First-principles data

r2SCAN+rVV10 run on Sb3TeCl7 [Cm] finished: enthalpy of formation = -0.9 eV atom⁻¹
r2SCAN run on Y3O2(SeO3)2Cl [Pnma] finished: enthalpy of formation = -2.6 eV atom⁻¹
r2SCAN+rVV10 run on InAs2Se6 [C2/c] finished: enthalpy of formation = -0.2 eV atom⁻¹
r2SCAN run on Cs3Pu2O7 [I4/mmm] finished: enthalpy of formation = -2.5 eV atom⁻¹
r2SCAN+rVV10 run on Cr2Se3 [R-3m] finished: enthalpy of formation = -0.8 eV atom⁻¹ [experiment: Cr2Se3 (phase not stated): formation enthalpy -268 kJ/mol (derived from transport rate data, chemical transport rates)]
r2SCAN run on ScCuSi2 [Cmcm] finished: enthalpy of formation = -0.5 eV atom⁻¹
r2SCAN+rVV10 run on C2H8Br2Si2 [Pbca] finished: enthalpy of formation = -0.3 eV atom⁻¹
r2SCAN run on TiIn [P4/mmm] finished: enthalpy of formation = -0.3 eV atom⁻¹
r2SCAN run on Pd6Au5In [Cmmm] finished: enthalpy of formation = -0.2 eV atom⁻¹
r2SCAN run on CoRu2B2 [P4/mbm] finished: enthalpy of formation = -0.2 eV atom⁻¹
r2SCAN+rVV10 run on Rb2PbHfS4 [C2/c] finished: enthalpy of formation = -1.5 eV atom⁻¹
r2SCAN run on B2 LaAg finished: enthalpy of formation = -0.3 eV atom⁻¹